Calculated properties

| compound | space group | system | theory | remark | result | observed |
|---|---|---|---|---|---|---|
| Zr<sub>5</sub>Zn | No. 189 | +0.75% shear, axes [1-100] and [11-20] | HSE06 | - | calculated band gap 0.00 eV | - |
| KHCl2 | I4/mcm | - | PBEsol | doubtful | hole mass (harmonic mean over directions) 1.294 m_e | - |
| ordered Cd<sub>0.8</sub>Zn<sub>0.2</sub>Te | No. 44 | - | PET-MAD-S 1.6 (machine-learned potential) | - | shear modulus (Hill average) 14.32 GPa; Young's modulus (Hill average) 38.31 GPa; Poisson's ratio (Hill average) 0.338; longitudinal speed of sound in a polycrystal 3.208 km/s; transverse speed of sound in a polycrystal 1.589 km/s; elastic Debye temperature 164.3 K | - |
| Ba<sub>3</sub>PbZr<sub>2</sub>O<sub>9</sub> | No. 164 | - | HSE06 | doubtful | hole mass (harmonic mean over directions) 1.180 m_e | - |
| Y2Mn2Ga | Cmmm | - | MACE-MPA-0 (machine-learned potential) | - | lowest optical phonon at the zone centre (negative if imaginary) 88.20 cm⁻¹ | - |
| VCu<sub>3</sub> | No. 139 | fixed VNi<sub>3</sub> cell | r2SCAN | without LO-TO splitting | highest zone-center phonon 336 cm-1 | - |
| ScPt<sub>2</sub>Cu | No. 139 | - | PBEsol | - | elastic Debye temperature 317.6 K | - |
| chalcopyrite AgAlSe<sub>2</sub> | - | uniaxially strained by -1% along [001] | r2SCAN | - | lattice constant a 6.026 Å; lattice constant c 10.82 Å; density 4.949 g/cm³; mean distance to the nearest neighbour 2.463 Å; shortest distance from Ag to its first shell of neighbours 2.665 Å; longest distance from Ag to its first shell of neighbours 2.665 Å | unstrained AgAlSe2 (chalcopyrite, I-42d): a = 5.968, c = 10.77 Å (298 K), density 5.07 g/cm³ (X-ray) |
| Hf<sub>2</sub>TaNbSiGe | No. 15 | - | WC | doubtful: it includes the strain energy of another functional's geometry | formation energy -0.67 eV/atom | - |
| In<sub>3</sub>Sn | No. 59 | - | PBEsol | - | calculated band gap 0.00 eV | In3Sn (I4/mmm): band gap 0 eV (a metal, no gap) |
| Li<sub>2</sub>SrSiS<sub>4</sub> | No. 121 | - | r2SCAN | - | static dielectric constant 8.8 | - |
| Sn<sub>2</sub>CGe | No. 186 | under biaxial strain of -3.6% in the (10-10) plane | LDA | - | volume 19.8 Å³/atom | - |
| TaNb4W | C2/m | - | r2SCAN | - | volume 17.6 Å³/atom | - |
| Sr<sub>2</sub>AuP | No. 160 | - | PET-OMAD-S (machine-learned potential) | - | lowest optical phonon at the zone centre (negative if imaginary) 62.49 cm⁻¹ | - |
| WMo6 | R-3m | - | r2SCAN | - | density of states within about 0.2 eV of the Fermi level 0.542 states/eV per atom | - |
| V<sub>4</sub>C | No. 141 | - | LDA | doubtful: it includes the strain energy of another functional's geometry | formation energy -0.21 eV/atom | - |
| CsRbSc<sub>2</sub>O<sub>4</sub> | No. 187 | - | PBEsol | - | electron effective mass 0.48 m_e | - |
| Ni5SiAs | P4/mmm | - | optB86b-vdW | - | formation energy -0.35 eV/atom | - |
| Ti<sub>2</sub>C | No. 227 | - | rMS-RPBEl | - | formation energy -0.70 eV/atom | - |
| BeAg2SiS4 | I-42m | - | r2SCAN | - | mean electronic relative permittivity 5.847; long-wavelength refractive index (mean over directions) 2.418; birefringence (extraordinary less ordinary index) 0.195 | - |
| MgNiP | P4/nmm | - | r2SCAN | - | volume 14.0 Å³/atom | - |
| Al6PSb5 | Pmm2 | - | HISS | - | calculated smallest direct gap 1.559 eV | - |
| ordered Al<sub>0.5</sub>Ga<sub>0.5</sub>N | No. 160 | under biaxial strain of +0.8% in the (0001) plane | r2SCAN | - | energy relative to the unstrained cell 2.108 meV/atom; mean in-plane stress, positive in tension 3.822 GPa | - |
| rhombohedral CsGeBr<sub>3</sub> | - | - | r2SCAN | - | volume 36.4 Å³/atom | - |